Computed values

Task: estimate the MACE-MPA-0 (machine-learned potential) result for Fe2Co4InAl (R-3m).
Answer: minimum optical phonon frequency ω$_{min}$ at the Γ point (imaginary modes negative) 119.9 cm^-1

Task: estimate the WC result for ordered Sc$_{0.5}$In$_{0.5}$N (R-3m) (+1.5% biaxial strain in the (0001) plane).
Answer: strain energy E$_s$ 7.056 meV/atom and average of the two in-plane principal stresses (tension taken as positive) 6.291 GPa

Q: What does DFT-PBE give for O$_2$Si (P6$_3$22)?
A: The a-axis length is 5.113 angstrom, the cell parameter along the c axis is 8.629 angstrom, the calculated density is 2.043 g/cm3, the ⟨d$_{NN}$⟩ is 1.620 angstrom, the shortest Si–neighbor distance in the first coordination shell is 1.615 angstrom and the maximum distance from Si to its first-shell neighbors is 1.624 angstrom.
Experiment gives O2Si (P6322) a = 5.05, c = 8.25 Å (tridymite, hexagonal P6322, high-temperature form, exists 350-465 C). Experiment gives O2Si (hexagonal quartz-like) a density of 2.65 g/cm³.

Q: What does SevenNet-l3i5+D3(BJ) (machine-learned potential) give for K$_3$O$_8$Ta (I-42m)?
A: The atomic volume is 15.3 A^3/atom.

Task: estimate the revPBE result for W (Im-3m).
Answer: D(E) averaged from about 0.2 eV below to about 0.2 eV above E$_F$ 0.456 states/eV per atom and average Fermi velocity 7.930 10⁵ m/s

Q: What does DFT-PBEsol give for CIn$_2$S (R3m) (+2% biaxial strain in the (0001) plane)?
A: The strain component in the direction normal to (0001) is -1.067 %.

Task: estimate the DFT-PBEsol result for zircon-type AsO$_4$Sc (I4$_1$/amd).
Answer: calculated lowest direct band-gap energy E$_{dir}$ 3.636 eV

Task: estimate the DFT-PBEsol result for Ta3WMo3 (R3m) (-1.5% biaxial strain in the (0001) plane) (remark: doubtful: the k-mesh, or the interpolation on it, may be too coarse).
Answer: D(E) averaged from about 0.2 eV below to about 0.2 eV above E$_F$ 0.467 states/eV per atom